First-principles data

- interstitial N near the interface of SiO2 on Si3N4, 5.9 Å into the amorphous Si3N4 from interface 1, bonded to 3 Si at charge +1, bonded to 3 Si at charge -1: HSE06 (remark: one site in one model) total spin magnetization in charge state 0 1 μB, N–Si bond length, the shortest bond of the N atom, in charge state 0 1.659 Å, q_IAO(N), charge state 0 -1.10 e, maximum on-site spin moment from Hirshfeld partitioning, on N, charge state 0 0.38 μB
- the gas-phase protolysis GeH2(OCH3)2 + CH3OH → GeH(OCH3)3 + H2: transition-state theory with Eckart tunneling on ωB97M-V//ωB97X-D3(BJ) (remark: this method missed its lab check on rates) log10 of the reaction efficiency k/k_coll at 100 °C in the high-pressure limit -24.3, log10 of the reaction efficiency k/k_coll at 200 °C in the high-pressure limit -20.4, log10 of the reaction efficiency k/k_coll at 300 °C in the high-pressure limit -17.8, log10 of the reaction efficiency k/k_coll at 400 °C in the high-pressure limit -15.9
- Sb-substituted cubic SrTiO₃ (Pm-3m) ([Sb] = 6.2×10²⁰ cm⁻³, 3.7% of Ti sites), periodic charge-neutral doping, pristine r2SCAN lattice constants, SOC not included: LAK on r²SCAN geometries (remark: not checked against measurements; forms that distort the whole host were lower) Fermi level position above the conduction band edge of the undoped host in the rigid-band approximation (RBA) at the same electron count 0.108 eV, rigid-band DOS at E_F of the host at the same n-type carrier concentration 9.5e+21 per eV per cm³
- bixbyite Y₂O₃, substitutional zirconium on the yttrium site, charge 0, spin 1/2, on the Y site with 6 O at a mean 2.28 Å, about C3 symmetry, nucleus: Zr with 6 O at 2.17 to 2.25 Å, part of the defect and with the most spin: r²SCAN on HSE06 geometries (remark: hardly checked against measurements for such a metal; much of the isotropic part may be the PAW potential's error; the isotropic part is numerically unsure by about 3 MHz; the orbital term is left out, and may be large; the isotropic part lacks core polarization; in a test radical the isotropic part was over 25% off the all-electron value) isotropic component of the ⁹¹Zr hyperfine tensor -59.9 MHz
- near-interface oxygen interstitial in Al₂O₃/4H-SiC(0001), C-face (0001̄) 4H-SiC/a-Al₂O₃ interface 2, 0.4 Å on the Al₂O₃ side, bonded to 1 Al + 1 C in the +1 state and to 1 Al + 1 C in the 0 state: HSE06 (remark: one site in one model; this method missed its lab check) vertical charge transition level (charge +1 to 0) above the valence-band maximum of 4H-SiC 0.57 eV, energy gained by relaxing the defect in charge state 0 from the geometry of charge state +1 0.48 eV, mass-weighted displacement ΔQ between charge states +1 and 0 1.0 amu^½ Å
- monoclinic HfO₂, substitutional lutetium on the hafnium site, charge +1, spin 1, about C1 symmetry, nucleus: O with 3 Hf at 2.04 to 2.17 Å, 2.72 Å from the atom with the most spin: r²SCAN on HSE06 geometries (remark: a lower, rearranged state exists) ¹⁷O quadrupolar coupling constant C_Q -1.50 MHz, Voronoi spin population of the atom 0.096 electrons
- cubic Sc₂O₃ in Ia3̄, substitutional zirconium on the scandium site complexed with substitutional zirconium on the scandium site, ground-state structure at each charge state q: r²SCAN (remark: not checked against measurements) Ω_rel for q = -1 with E_F at the valence-band maximum 8.7 Å³, V_rel (q = -1, E_F = CBM) 7.3 Å³
- β-Ga2O3 in C2/m, Ti on Ga's site next to interstitial H, charge +1, at a 6-fold site of Ga, C1 symmetry, atom: the defect's H, with 1 O as neighbours: r²SCAN H...O separation to the closest acceptor toward which the O-H bond is directed 1.88 Å, O···O distance to the nearest acceptor that the O–H bond points toward 2.81 Å, θ(O-H...O) to the closest acceptor in front of the O-H bond 158 deg
- SiH2I2 adsorbed on Si-terminated PtSi(011) (axes b < a < c) precovered with 4.4 PF3 per nm², lateral cell area: 1.58 nm²: optB88-vdW//rev-vdW-DF2 (remark: the same calculation in rev-vdW-DF2 missed its lab check on clean surfaces; the layer has a lower arrangement that the search missed; the search may have missed a lower arrangement of the layer; it binds differently on the clean surface) change in adsorption energy relative to the clean surface (positive = weaker binding) -0.05 eV
- interstitial H in amorphous In-Sn oxide (In:Sn = 5:1): r²SCAN (remark: a learned potential made the glass; probably too shallow; leaves out levels buried in the valence band) σ of the occupied KS level of H over sites, charge -1 0.20 eV
- α-quartz SiO₂(0001), bare surface closed by siloxane (Si–O–Si) bridges, with HF added at 4.9 per nm², recoil ejection of SiF2 from the surface, outward-normal kick to SiF₂ (2× Si-O surface bonds, Si at −1.34 Å relative to the highest atom), 1.44 nm² cell area, 0 K, one trajectory, 17.77 eV recoil, fragment comprising the kicked atoms and ligands that remained bound to them, less any that dissociated: r²SCAN molecular dynamics (remark: may be off, as the trajectory didn't conserve energy well) total on-site magnetic moment of the departing fragment's atoms at 7.51 fs 0.00 μB, total on-site magnetic moment of the departing fragment's atoms at 16.42 fs 0.00 μB, total on-site magnetic moment of the departing fragment's atoms at 25.98 fs 0.00 μB, total on-site magnetic moment of the departing fragment's atoms at 42.45 fs 0.00 μB, total on-site magnetic moment of the departing fragment's atoms at 78.45 fs 0.00 μB, total on-site magnetic moment of the departing fragment's atoms at 153.45 fs 0.00 μB
- GaSb (110) surface, otherwise clean, reaction AsH3(g) + CH3* → AsH2* + CH4(g) (exchange with a surface group; the molecule's H atom bonds to the surface group's C atom, and the rest of the molecule stays on the surface) at a surface Ga atom, H on an adjacent Sb, 1.58 nm² surface cell: transition-state theory on rev-vdW-DF2//r²SCAN+rVV10 (remark: not checked against measurements) log rate (base 10, s⁻¹ per free site) with the gas at 1 Torr as the initial state, at 400 °C -2.7, log rate (base 10, s⁻¹ per free site) with the gas at 1 Torr as the initial state, at 550 °C -1.8, log rate (base 10, s⁻¹ per free site) with the gas at 1 Torr as the initial state, at 700 °C -1.2, common logarithm of the rate constant in s⁻¹ for the adsorbed reactant to cross the barrier at 400 °C 4.1, common logarithm of the rate constant in s⁻¹ for the adsorbed reactant to cross the barrier at 550 °C 5.5, common logarithm of the rate constant in s⁻¹ for the adsorbed reactant to cross the barrier at 700 °C 6.4
- orthorhombic (Pca2_1) ZrO₂(001) ferroelectric capacitor with Ti-terminated TiN(111) electrodes at zero bias, 8 cation planes thick, rock-salt TiN strained to fit the film, abrupt single-domain model, polarization counted from cubic fluorite, with 1 O removed for each outermost cation at its top interface, polarized away from the top interface: r²SCAN+rVV10 (remark: not checked against measurements; a band edge is near the Fermi level in r2SCAN+rVV10, so carriers may spill into the film) polarisation perpendicular to the film for its central atomic structure at E = 0, relative to Fm-3m fluorite 42.0 μC/cm², D (mid-film) 39.7 μC/cm²
- alpha-Al₂O₃ in R3̄c, substitutional platinum on the aluminum site, charge -2, spin 1/2, about C1 symmetry, nucleus: O with 3 Al at 1.79 to 1.88 Å and 1 Pt at 2.12 Å, 2.12 Å from the atom with the most spin: HSE06 (remark: this charge is never the stable one) ¹⁷O HFC principal value A_ii (lowest in magnitude) -39.0 MHz, oxygen-17 hyperfine interaction tensor eigenvalue with the middle absolute value -39.1 MHz, ¹⁷O A-tensor eigenvalue of largest magnitude -83.4 MHz, core contribution to the ¹⁷O Fermi contact term 11.3 MHz
- Si-C bond rupture in the SiF₃-CH₂Cl model cluster by OH⁻(aq), representing a pristine or plasma-processed low-k film, plus 3 explicit H2O, etchant conc. 1 M, proceeding associatively: ωB97M-V/C-PCM//B3LYP-D4 (remark: this method missed its lab check) Gibbs free energy of activation ΔG‡ at 25 °C for the greatest climb from the reactants or any previously reached minimum 119.6 kJ mol⁻¹, base-10 logarithm of the per-bond Eyring rate in s⁻¹ at 25 °C and an etchant concentration of 1 mol L⁻¹ -8.2
- SiH3SiHSiH3 adsorbed on Ni-terminated δ-Ni2Si(100) (axes b < a < c) precovered with 2.9 PF3 per nm², 1.05 nm² cell: rev-vdW-DF2 (remark: the layer rearranges into a higher form than its reference, and a lower one may exist; an adsorbate has partly split) shortest Si–Ni bond length between adsorbate and surface 2.26 Å, shortest H–Ni bond length between adsorbate and surface 1.54 Å, nearest-neighbour distance from adsorbate Si to surface Si 2.67 Å, longest Si-H bond length in the adsorbate 1.75 Å, longest silicon-silicon bond length in the adsorbate 2.91 Å
- Si-C bond scission of SiF₃-C₂H₅ by water in aqueous solution (cluster model of an as-made or plasma-exposed low-k film), associative reaction in pure water with 3 more waters included explicitly: LC-ωPBE-D3(BJ)/SMD//B3LYP-D4 (remark: this method missed its lab check) Gibbs free energy of activation ΔG‡ at 25 °C for the greatest climb from the reactants or any previously reached minimum 145.1 kJ mol⁻¹, log₁₀(k_TST/s⁻¹) per bond (pure H₂O, 25 °C) -12.6
- C-substituted InAlP₂ (P-4m2, 12.5% of the Al sublattice, dopant concentration 1.4×10²¹ cm⁻³), ordered alloy host, neutral dopants in a periodic supercell, lattice fixed at undoped r2SCAN values, C_s site, without spin-orbit coupling: TASK on r²SCAN geometries (remark: not checked against measurements; another form is close in energy, and other methods may prefer it; the valence band edge is ill-defined) computed C p in-gap level position (minority spin, mean) relative to the valence band maximum 1.71 eV, computed minority-spin C p gap-level bottom above the VBM 1.62 eV, computed upper edge of the minority-spin carbon p level in the band gap above the valence-band maximum 1.79 eV, occupancy of the minority-spin C p-like gap state 0.0 %, fraction on the carbon atom of the minority-spin C p level in the gap 34 %
- ZrSiO4 in I41/amd, vacancy of Zr, net spin 0 μB at charge 0 and 1 μB at charge -1, in a metastable form at charge -1: HISS (remark: a lower electronic state was found; one charge is never the lowest (negative U); such values missed their lab check) ΔE_rel at q = 0, initial geometry q = -1 2.74 eV, ΔE_rel at q = -1, initial geometry q = 0 4.18 eV
- zinc blende Zn0.67Mg0.33O with Se on 2.08% of the anion sites, stress-free, one quasi-random Zn32Mg16O47Se cell: r²SCAN+rVV10 Bader charge of Zn (average) 1.25 e, Bader charge of Mg (average) 1.73 e, Bader charge of O (average) -1.42 e, Bader charge of Se (average) -0.90 e
- polar orthorhombic (Pca21) Hf₀.₇₅Zr₀.₂₅O₂ with Sr on 6.25% of the cation sites and compensating vacancies on 3.12% of the O sites, fully relaxed at zero stress, one Hf₂₃Zr₇Sr₂O₆₂ special quasirandom structure, uniform switching path that exchanges the polar and spacer layers: r²SCAN+rVV10 (remark: not checked against measurements; the band's highest image may be no saddle) barrier height for polarization switching 66.7 meV per formula unit
- PtSSe on PtSe₂ with the Se plane at the interface (Se-Pt-S upward), AbC AbC stacking, stacking written from the bottom layer up, anion sites capitalized, lattice mismatch fully accommodated by strain: HSE06 on r²SCAN+rVV10 geometries (remark: not checked against measurements) computed band gap 1.36 eV
- cation-codoped polar orthorhombic HfO₂ containing Y (3.12% of cation sites) and V (3.12% of cation sites), stress-free, single Hf₃₀YVO₆₄ special quasirandom structure, lowest-barrier path found without constraints for polarization reversal in 32 formula units: HSE06 on r²SCAN+rVV10 geometries (remark: the saddle is unconfirmed) computed band gap (at the transition state) 3.82 eV
- amorphous In-Ga-Zn-O (In:Ga:Zn = 10:1:1), O atom (neighbours In at 2.01 Å (which has 5 O), In at 2.08 Å (6 O); 3.85 Å from the defect) at an O vacancy (charge +2; the missing O was bonded to 2 In and 1 Ga; nearest metals Ga at 1.3 Å, In at 2.4 Å, In at 2.5 Å, Zn at 2.9 Å and In at 3.3 Å): HSE06 ΔSCF on r²SCAN geometries (remark: not checked against measurements; a learned potential made the glass; includes a lasting rearrangement of the glass; without the cell's charged background, about 0.2 eV higher per unit of positive charge) core-electron binding energy shift ΔCEBE of O 1s from the O mean in the defect-free film -1.12 eV